Computed values

crystal & symmetry & system & method & volume [Å3/atom] \\
\hline
ZnMo$_{2}$O$_{4}$ & Fd-3m, No. 227 & -1.5% uniaxial strain parallel to [110] & DFT (r2SCAN) & 11.1 \\
CdSr2O3 & C2/m & - & MACE-MPA-0 (machine-learned potential) & 16.1 \\
ZnLiCsS$_{2}$ & I-4m2, No. 119 & - & hybrid DFT (HSE06) & 23.4 \\
AlGaFe & I4mm, No. 107 & P = 2 GPa & WC & 12.6 \\
Nb8Tl & I4/mmm & - & PET-OMAD-S (machine-learned potential) & 18.1 \\
MoZrN$_{2}$ & P-6, No. 174 & - & PET-OMat-S (machine-learned potential) & 11.8 \\
Al$_{3}$Ga$_{5}$Te$_{3}$Se$_{5}$ & P3m1, No. 156 & P = 1 GPa & SevenNet-l3i5+D3(BJ) (machine-learned potential) & 26.3 \\
Cu$_{2}$B$_{2}$SSe$_{3}$ & P1, No. 1 & 50% unlike-species pairs, C2 ordering & hybrid DFT (HSE06) & 16.2 \\